The calcium-calcium pair (Ca_Al–Ca_Al) in AlN (in its lowest form at each charge) was studied in hybrid DFT (HSE06) (remark: not checked against measurements), where its hydrostatic strain-induced shift in formation energy for charge state q = 0 at ΔV/V = -1.5% equals 479 meV, its hydrostatic strain-induced shift in formation energy for charge state q = 0 at ΔV/V = +1.5% equals -472 meV, its formation energy at -2% (001) biaxial strain relative to the unstrained crystal, q = 0 equals 1127 meV, its formation energy at +2% (001) biaxial strain relative to the unstrained crystal, q = 0 equals -1182 meV, its strain-induced shift in formation energy for the lowest-energy defect orientation, uniaxial stress along [100], -1% strain, q = 0 equals 187 meV and its strain-induced shift in formation energy for the lowest-energy defect orientation, uniaxial stress along [100], +1% strain, q = 0 equals -222 meV.

Within hybrid DFT (HSE06), the nitrogen interstitial (N_i) in GaAs (in its lowest form at each charge) (remark: the spin is unsure) is found to have a shift of the defect formation energy on -1.5% hydrostatic volume change, q = +1, Fermi level pinned at the valence band maximum of 84 meV, a shift of the defect formation energy on +1.5% hydrostatic volume change, q = +1, Fermi level pinned at the valence band maximum of -82 meV, a ΔEf at -2% biaxial strain in the (001) plane, lowest-energy defect orientation, q = +1, EF = E_VBM of -110 meV, a strain-induced shift in formation energy for the lowest-energy defect orientation, uniaxial stress along [110], -1% strain, q = +1, EF = E_VBM of -51 meV and a strain-induced shift in formation energy for the lowest-energy defect orientation, uniaxial stress along [110], +1% strain, q = +1, EF = E_VBM of -37 meV.

The magnesium-magnesium pair (Mg_Ga–Mg_Ga) in GaN (in its lowest form at each charge) was studied in hybrid DFT (HSE06) (remark: the pair may not be bound; not checked against measurements), where its shift of the defect formation energy on -1.5% hydrostatic volume change, q = -2, Fermi level pinned at the valence band maximum equals 124 meV, its shift of the defect formation energy on +1.5% hydrostatic volume change, q = -2, Fermi level pinned at the valence band maximum equals -128 meV, its formation enthalpy change of the defect in charge state -2 with -2% equibiaxial strain in the (001) plane, Fermi energy at the valence-band edge equals 157 meV, its formation enthalpy change of the defect in charge state -2 with +2% equibiaxial strain in the (001) plane, Fermi energy at the valence-band edge equals -500 meV, its strain-induced shift in formation energy for the lowest-energy defect orientation, uniaxial stress along [100], -1% strain, q = -2, EF = E_VBM equals -47 meV and its strain-induced shift in formation energy for the lowest-energy defect orientation, uniaxial stress along [100], +1% strain, q = -2, EF = E_VBM equals -110 meV.

Within hybrid DFT (HSE06), substitutional rhodium (Rh_Ge) in Ge (in its lowest form at each charge) is found to have a hydrostatic strain-induced shift in formation energy for charge state q = 0 at ΔV/V = -1.5% of -31 meV, a hydrostatic strain-induced shift in formation energy for charge state q = 0 at ΔV/V = +1.5% of 29 meV, a formation energy shift for q = 0 under -2% in-plane biaxial strain on (001), energetically preferred orientation of -190 meV, a formation energy shift for q = 0 under +2% in-plane biaxial strain on (001), energetically preferred orientation of -31 meV, a strain-induced shift in formation energy for the lowest-energy defect orientation, uniaxial stress along [110], -1% strain, q = 0 of -42 meV and a strain-induced shift in formation energy for the lowest-energy defect orientation, uniaxial stress along [110], +1% strain, q = 0 of -49 meV.

The gallium-nitrogen pair (Ga_Hf–N_O) in ordered Hf0.5Zr0.5O2 (Pc) (an ordered alloy, in its lowest form at each charge) was studied in hybrid DFT (HSE06) (remark: not checked against measurements), where its shift of the defect formation energy on -1.5% hydrostatic volume change, q = +2, Fermi level pinned at the valence band maximum equals 61 meV, its shift of the defect formation energy on +1.5% hydrostatic volume change, q = +2, Fermi level pinned at the valence band maximum equals -83 meV, its formation enthalpy change of the defect in charge state +2 with -2% equibiaxial strain in the (001) plane, Fermi energy at the valence-band edge equals 4 meV, its formation enthalpy change of the defect in charge state +2 with +2% equibiaxial strain in the (001) plane, Fermi energy at the valence-band edge equals -104 meV, its strain-induced shift in formation energy for charge state q = +2 with EF at the valence band maximum, uniaxial stress along [100], ε = -1% equals 60 meV and its strain-induced shift in formation energy for charge state q = +2 with EF at the valence band maximum, uniaxial stress along [100], ε = +1% equals -73 meV.

Within hybrid DFT (HSE06), the boron-lithium pair (B_Si–Li_i) in α-quartz SiO2 (in its lowest form at each charge) (remark: the supercell may bias an open shell's anisotropy; not checked against measurements) is found to have a shift of the defect formation energy on -1.5% hydrostatic volume change, q = +1, Fermi level pinned at the valence band maximum of 1 meV, a shift of the defect formation energy on +1.5% hydrostatic volume change, q = +1, Fermi level pinned at the valence band maximum of 2 meV, a formation enthalpy change of the defect in charge state +1 with -2% equibiaxial strain in the (001) plane, Fermi energy at the valence-band edge of -3 meV, a formation enthalpy change of the defect in charge state +1 with +2% equibiaxial strain in the (001) plane, Fermi energy at the valence-band edge of -27 meV, a strain-induced shift in formation energy for the lowest-energy defect orientation, uniaxial stress along [100], -1% strain, q = +1, EF = E_VBM of -22 meV and a strain-induced shift in formation energy for the lowest-energy defect orientation, uniaxial stress along [100], +1% strain, q = +1, EF = E_VBM of -36 meV.

Within hybrid DFT (HSE06), the carbon-niobium pair (C_O–Nb_Hf) in baddeleyite-type HfO2 (in its lowest form at each charge) (remark: the supercell may bias an open shell's anisotropy; not checked against measurements) is found to have a shift of the defect formation energy on -1.5% hydrostatic volume change, q = -2, Fermi level pinned at the valence band maximum of 134 meV, a shift of the defect formation energy on +1.5% hydrostatic volume change, q = -2, Fermi level pinned at the valence band maximum of -93 meV, a formation enthalpy change of the defect in charge state -2 with -2% equibiaxial strain in the (001) plane, Fermi energy at the valence-band edge of 294 meV, a formation enthalpy change of the defect in charge state -2 with +2% equibiaxial strain in the (001) plane, Fermi energy at the valence-band edge of -209 meV, a strain-induced shift in formation energy for charge state q = -2 with EF at the valence band maximum, uniaxial stress along [100], ε = -1% of 111 meV and a strain-induced shift in formation energy for charge state q = -2 with EF at the valence band maximum, uniaxial stress along [100], ε = +1% of -106 meV.

A scandium-for-silicon substitution (Sc_Si) in 3C-SiC (in its lowest form at each charge) was studied in hybrid DFT (HSE06) (remark: not checked against measurements), where its hydrostatic strain-induced shift in formation energy for charge state q = 0 at ΔV/V = -1.5% equals 207 meV, its hydrostatic strain-induced shift in formation energy for charge state q = 0 at ΔV/V = +1.5% equals -203 meV, its formation energy shift for q = 0 under -2% in-plane biaxial strain on (001), energetically preferred orientation equals 326 meV, its formation energy shift for q = 0 under +2% in-plane biaxial strain on (001), energetically preferred orientation equals -396 meV, its strain-induced shift in formation energy for the lowest-energy defect orientation, uniaxial stress along [110], -1% strain, q = 0 equals 86 meV and its strain-induced shift in formation energy for the lowest-energy defect orientation, uniaxial stress along [110], +1% strain, q = 0 equals -102 meV.